| Formula | Symmetry | Case | Theory | Remark | Result |
|---|---|---|---|---|---|
| zinc-blende GaP | F-43m | interstitial P, charge -1, C2 symmetry, local vibrational mode: the 2nd highest of 4 found about its light atoms | r²SCAN | - | angular deviation from ⟨110⟩ of the motion of the phosphorus atom in the defect 9 ° |
| HfO$_2$:(Y,V) in the polar Pca2₁ phase, on 9.38% and 9.38% of cation sites respectively | - | stress-free, Hf$_{26}$Y$_3$V$_3$O$_{64}$ SQS supercell, one configuration | r²SCAN+rVV10 | - | average Bader charge of Y 2.25 e; average Bader charge of Hf 2.73 e; average Bader charge of V 2.37 e; average Bader charge of O -1.32 e |
| ferroelectric orthorhombic hafnium(IV) oxide | - | hydrogen interstitial paired with a titanium substitutional on hafnium, q = -2, point group C1 | HSE06 at r²SCAN's lattice | - | interatomic distance d_H–Hf from the defect H, averaged over 2 adjacent Hf atoms 1.954 Å |
| amorphous Si4O5N2 | - | reaction Si-O + HCl → Si-Cl + H-O of one molecule with one Si-O bond, at one 1.62 Å bond picked as typical, with the attacked Si bonded to 3 O and 1 N, and the leaving O to 2 Si at an angle of 124° to the bond | PBE0-D3(BJ) on r²SCAN+rVV10 geometries | the same calculation in r2SCAN+rVV10 missed its lab check on reaction energies; a learned potential made the glass; the attacked bond doesn't fully break | net reaction energy E$_{rxn}$ (reference: molecule in vacuum and empty glass matrix, negative values favorable) 1.55 eV |
| gas-phase dissociative ionization e⁻ + Si(NMe2)2(OiPr) → Si(NMe2)(OiPr) + NMe2⁺ (rearranged) + 2 e⁻ | - | - | ωB97M-V//ωB97X-D3(BJ) | not checked against measurements | thermodynamic energy threshold E$_{thr}$ at 0 K 7.49 eV |
| indium gallium oxide (amorphous, 2 In per 1 Ga) | - | Ga atom (bonded to 5 O at 1.87 to 2.10 Å), non-defective cell, melt-quench realization 4 | r²SCAN | such values missed their lab check; a learned potential made the glass | ⁷¹Ga quadrupole coupling constant (C_Q) 11.3 MHz; EFG asymmetry parameter η 0.74 |
| Hf$_{0.5}$Zr$_{0.5}$O$_2$ (polar orthorhombic, No. 29) doped with Sc on 3.12% of cation sites and H on 1.56% of anion sites | - | stress-free, Zr$_{16}$Hf$_{15}$ScO$_{63}$H SQS supercell, one configuration | r²SCAN+rVV10 | - | cell volume normalized per cation site 33.47 Å³; avg. polar displacement of anions vs. ideal fluorite lattice sites 0.284 Å |
| interstitial B at the coincidence interface of B20 CoSi(001) with Ta-terminated WC-type TaN(0001) | - | interfacial solute density of one atom per 1.54 nm², 8:21 surface cells in coincidence at 0°, TaN side strained by -0.5% and -1.5% | r²SCAN | not checked against measurements; an idealized interface, with no sites tried inside the TaN; r2SCAN probably overstates its magnetism; the host has moments that may be an artifact; the interface was relaxed in a higher electronic state | energy of the solute at its most stable segregation site minus that at an interstitial site in bulk CoSi -2.75 eV |
| the aqueous cleavage of the Si-N bond of Si(OH)3-NHSi(OH)3 (a cluster model of silicon nitride) by water (helped by NH3) | - | 3 further explicit waters, etchant at 1 mol/L, associative path | r²SCAN-D4/SMD//B3LYP-D4 | this method missed its lab check | ΔG(separated reactants → reactant complex) at 25 °C -2.6 kJ/mol; relative Gibbs energy of TS1 (Si-O bond forming and H transfer, 25 °C, separated reactants taken as zero) 44.8 kJ/mol; relative free energy ΔG of the adduct IM1 at 25 °C (separated reactants taken as zero) 32.6 kJ/mol; free energy of the hydrogen-transfer transition state TS2 with respect to the isolated reactants at 25 °C 44.1 kJ/mol; ΔG of the second intermediate vs. separated reactants (adduct, 25 °C) 8.4 kJ/mol; Gibbs free energy of TS3 (Si-N bond cleavage) relative to the separated reactants at 25 °C 11.4 kJ/mol |
| fluorinated bixbyite In2O3(111), with 10.1 F per nm² | - | etch step *InF3 + *O + HF(g) + H2O(g) → *InF3-F + *O-H + H2O(g) (HF splitting its H-F bond over InF3 and O, with H2O as the proton's relay), at a site with one In that starts bonded to O at 2.09, O at 2.17, O at 2.29, F at 2.11, F at 2.16 and F at 2.24 Å, 1.78 nm² cell | r²SCAN+rVV10 | the surface has many forms, and lower ones may exist; so low a frequency is only rough | lower bound on the wavenumber of the unstable (imaginary) mode at the TS 150 cm⁻¹ |
| diamond cubic elemental silicon | Fd$\bar{3}$m | silicon self-interstitial paired with antimony at a substitutional site, total magnetic moment 0 μB for q = +1 and 1 μB for q = 0, metastable configuration at q = +1 | HSE06 + one-dimensional multiphonon theory | it has rearranged away from the named sites; other routes probably dominate; such values missed their lab check badly, and real capture can be far faster | hole capture cross section by direct multiphonon emission at 300 K for the defect in charge state 0 2.5e-19 cm²; hole capture cross section by direct multiphonon emission at 150 K for the defect in charge state 0 2.9e-20 cm²; hole capture cross section by direct multiphonon emission at 450 K for the defect in charge state 0 8.2e-19 cm²; hole capture coefficient C$_p$ at 300 K by direct multiphonon capture, initial charge state 0 3.9e-12 cm³/s; apparent activation energy E$_σ$ for hole capture at charge 0, from the cross-section near 300 K 0.08 eV |
| 8-formula-unit perovskite BaZrO$_3$ cell containing 1 La and 1 Na in place of Ba atoms | - | lowest-energy configuration in the search, zero-stress geometry, symmetry P$\bar{4}$m2 | r²SCAN+rVV10 | not checked against measurements | mean barium–ligand distance 2.899 Å; minimum bond length around Ba 2.723 Å; effective coordination number of Ba 10.8; maximum displacement d$_{max}$ of Ba from its ideal site 0.04 Å; mean sodium–ligand distance 2.819 Å; minimum bond length around Na 2.647 Å |
| alpha-quartz germanium(IV) oxide | P3$_1$21 | yttrium substitutional on germanium paired with a phosphorus substitutional on germanium, charge 0, C1 symmetry, local vibrational mode: the 7th highest of 9, mostly of atoms other than the defect's P, in a phonon gap | r²SCAN | - | fraction of the mode's kinetic energy on one O atom 1.54 Å from the defect P atom 0.28; fractional contribution to the mode's kinetic energy from the larger contributor of 2 oxygen atoms 1.56 Å from the defect's phosphorus 0.19; fraction of the mode's kinetic energy on an O atom 1.56 Å from the defect's P (smaller fraction of 2 such atoms) 0.14; fraction of the mode's kinetic energy on one O atom 1.49 Å from the defect P atom 0.13; fraction of the mode's kinetic energy localized on the defect's P atom 0.08; mode KE fraction on one nearby Ge 0.02 |
| unmodified silver (111) | - | ordered monolayer of the thiol C11H25NS (R-SH → RS* + ½ H2, R = 11-aminoundecyl), surface density 4.63 molecules per nm², 1 in each cell | r²SCAN+rVV10 on rev-vdW-DF2 geometries | not checked against measurements | work function of the surface without the monolayer 4.53 eV |
| wolfram | Pm$\bar{3}$n | sulfur interstitial, 1 bar S$_2$ atmosphere, in the absence of compound formation | r²SCAN | not checked against measurements | base-10 logarithm of the solid solubility of sulfur at 100 °C in atoms per matrix atom -51.9; base-10 logarithm of the solid solubility of sulfur at 400 °C in atoms per matrix atom -31.2; base-10 logarithm of the solid solubility of sulfur at 800 °C in atoms per matrix atom -21.5 |
| W at the coincidence interface of Cu(111) with Ti(0001) | - | one solute atom per 0.66 nm², matched at 4:3 surface cells, rotated by 30°, Ti strained by -0.6% and -0.6% | r²SCAN | not checked against measurements; an idealized interface, with no sites tried inside the Ti; the conductor would break within itself first | solute segregation energy from a bulk Cu substitutional site to the Ti fracture surface (negative = favourable) 0.53 eV |
| wurtzite GaN with 4.17% Sr and 4.17% Ge on the cation sublattice | - | cell and ions relaxed to zero stress, one Ga$_{44}$Sr$_2$Ge$_2$N$_{48}$ SQS cell, single ferroelectric domain | LDA | not checked against measurements | stiffness matrix element C11 335 GPa; stiffness matrix element C12 133 GPa; stiffness matrix element C13 104 GPa; stiffness matrix element C33 370 GPa; stiffness matrix element C44 87 GPa |
| monoclinic ZrO2 | P21/c | La on Zr's site next to interstitial H, charge -1, spin 1/2, about C1 symmetry, nucleus: Zr with 7 O at 2.09 to 2.27 Å, 3.32 Å from the atom with the most spin | r²SCAN on HSE06 geometries | this charge is never the stable one | net spin within the atom's Voronoi cell 0.133 electrons |
| hafnon (hafnium(IV) silicate) | - | titanium substitutional on hafnium paired with a boron substitutional on silicon, energetically preferred configuration in each charge state | r²SCAN | the pair may not be bound; not checked against measurements | relaxation volume in charge state -3 with the Fermi level at the valence band maximum 1.4 Å³; trace of the relaxation volume tensor for q = -3, E$_F$ at the CBM -10.5 Å³ |
| a-In–Ga–Zn–O with cation ratio In:Ga:Zn = 3:2:1 | - | In atom (bonded to 6 O; 3.58 Å from the defect) at an O vacancy (charge +2; the missing O was bonded to 1 In, 2 Ga and 1 Zn; nearest metals Zn at 2.4 Å, Ga at 2.5 Å, In at 2.8 Å, Ga at 2.9 Å and Ga at 3.5 Å) | r²SCAN | not checked against measurements; a learned potential made the glass; without the cell's charged background, about 0.2 eV higher per unit of positive charge; with the core hole its sign may differ | initial-state ΔBE(In 1s) vs. the In mean in the defect-free film 0.22 eV; initial-state In 1s core-level binding energy shift relative to the same atom in the defect-free structure 0.04 eV |
| wurtzite GaN | P63mc | interstitial Ru, charge +1, spin 1/2, about Cs symmetry, nucleus: Ga with 4 N at 1.90 to 1.94 Å, 4.2 Å from the atom with the most spin | r²SCAN on HSE06 geometries | this charge is never the stable one | nuclear quadrupole coupling constant (NQCC) of gallium-69 1.62 MHz; net spin within the atom's Voronoi cell 0.027 electrons |
| H interstitial near the Al$_2$O$_3$–Si(001) interface | - | 0.0 Å into the amorphous Al2O3 from interface 2, the lower (001) face of Si against Al2O3, bonded to 1 Si at charge +1, bonded to 1 Si at charge -1 | HISS | one site in one model; a metastable level in HSE06; its rebonding leaves an atom further out short of a bond; the same calculation in HSE06 missed its lab check | (+1/0) charge transition level above the Si VBM 1.15 eV |
| rutile TiO2 | P42/mnm | Hg on Ti's site, net spin 0 μB at charge 0 and 1 μB at charge -1, in a metastable form at charge 0 | r²SCAN | one charge is never the lowest (negative U); depends on the cell's size; such values missed their lab check | 0 K emission peak width (FWHM) for capture of a CBM electron by the 0 charge state 0.56 eV |
| AlH(CH$_3$)$_2$Cl* + TiCl$_3$* → Ti(CH$_3$)Cl$_3$* + AlH(CH$_3$)Cl* on Al$_3$Ti(110) (Al termination) | - | - | harmonic transition-state theory on r²SCAN+rVV10//rev-vdW-DF2 | the same calculation in rev-vdW-DF2 missed its lab check on barriers; may include the slab's own magnetism; a lower path, on which other bonds change too, may exist | log10 of the forward rate constant in site⁻¹ s⁻¹ at 200 °C and unit coverages 2.8; log10 of the forward rate constant in site⁻¹ s⁻¹ at 300 °C and unit coverages 4.4; log10 of the forward rate constant in site⁻¹ s⁻¹ at 400 °C and unit coverages 5.5 |
| cluster of 4 nickel atoms on an octahedrally coordinated (1T) PtSe$_2$ monolayer | - | putative global minimum, unreacted with the surface | HSE06+D3(BJ)//r²SCAN+rVV10 | the same calculation in r2SCAN+rVV10 missed its lab check; rests on an intact structure that is metastable against reacting with the surface; the program warned about an electronic state | cluster binding energy per atom vs. separated adatoms on the surface (positive = bound) 0.60 eV; E$_{bind}$ per atom, free-atom reference (positive = stable) 2.23 eV; E_2 + E_2 − E$_N$ (adsorbed clusters, N the total number of atoms) 1.35 eV |
| rhombohedral lanthanum aluminium oxide | - | antimony substitutional on aluminum, energetically preferred configuration in each charge state | HSE | rough, as the host's stress is far from linear; not checked against measurements | relaxation volume in charge state +2 with the Fermi level at the valence band maximum 11.8 Å³; trace of the relaxation volume tensor for q = +2, E$_F$ at the CBM 8.9 Å³; gradient of formation energy against tensile biaxial strain, (001) plane, charge +2, p-type limit (E$_F$ at VBM) -240 meV/%; slope of defect formation energy vs. tensile strain, uniaxial stress along [100], charge +2, Fermi level at the valence band edge -53 meV/% |
| Pd atom at a Σ9 [1$\bar{1}$0] asymmetric tilt boundary with (111)/($\bar{1}$$\bar{1}$5) boundary planes in fcc Cu | - | 1 solute atom per 1.00 nm² | r²SCAN | not checked against measurements | E(solute at its most stable site on either fracture surface) − E(solute on a substitutional site in bulk Cu) -0.25 eV |
| Ti at the Ir/TaN coincidence phase boundary, (111) plane of Ir against the N-terminated (0001) plane of WC-type TaN | - | interfacial solute density of one atom per 1.02 nm², 16:13 surface cells in coincidence at 13.9°, TaN side strained by 2.7% and 2.7% | r²SCAN | this method missed its lab check; an idealized interface, with no sites tried inside the TaN; the fracture surfaces are metastable | solute-induced change in the work of separation per solute atom in the Rice-Wang model, solute on the TaN side after fracture (negative = embrittling) 0.13 eV; ΔW$_{sep}$ (solute on the TaN fracture surface) 0.02 J m⁻² |
| ordered Ga$_{0.25}$Al$_{0.75}$P | P$\bar{4}$3m | hafnium substitutional on aluminum, ordered alloy, elemental reference states for all atomic chemical potentials | r²SCAN with HSE06 band edges | not checked against measurements | defect formation energy with E$_F$ halfway between the VBM and CBM 0.69 eV; lowest-formation-energy charge state at midgap 1 e |
| reaction P(CH$_3$)$_2$* → PCH$_3$* + CH$_3$* on Al/Cu-terminated θ-CuAl$_2$(101) | - | - | rev-vdW-DF2 | the surface itself rearranges | breaking P-C bond distance at the TS 2.45 Å; TS imaginary mode frequency with a frozen slab (absolute value) 248 cm⁻¹; Q$_{ads}$^TS (Bader, net) -0.97 e; ZPE(TS) − ZPE(reactant state) -0.06 eV |
| reaction Ir(EtCp)(chd)(g) + 7/2 N2H4(g) → Ir(s) + C6H6(g) + 7 HCN(g) + 9 H2(g) | - | chd: 1,3-cyclohexadiene | rev-vdW-DF2 | this method missed its lab check, putting depositions too far uphill | reaction energy from total electronic energies 8.01 eV; Gibbs reaction energy at 200 °C, all gases at 1 bar each -2.83 eV; Gibbs reaction energy at 300 °C, all gases at 1 bar each -4.58 eV; Gibbs reaction energy at 400 °C, all gases at 1 bar each -6.36 eV |
| gallium zinc oxide (amorphous, 5 Ga per 1 Zn) | - | O atom (neighbours Ga at 1.81 Å (which has 4 O), Zn at 1.96 Å (4 O), Zn at 2.13 Å (6 O)), no defects, quench #5, broadening = 1 eV, energy calibrated to expt. ZnO peak | LAK with a full core hole on r²SCAN geometries | such values missed their lab check; a learned potential made the glass | O K-edge absorption threshold (taken at a cross-section of 0.25 Mb) 531.47 eV; centroid energy of the O K-edge absorption spectrum between 528 and 548 eV 538.07 eV; energy of the 1st of 4 peaks in the oxygen K-edge X-ray absorption spectrum 533.8 eV; photon energy of O K-edge absorption peak 2 of 4 536.3 eV; energy of the 3rd of 4 absorption maxima at the oxygen K edge 539.8 eV; O K-edge XANES peak energy (peak 4 of 4) 546.0 eV |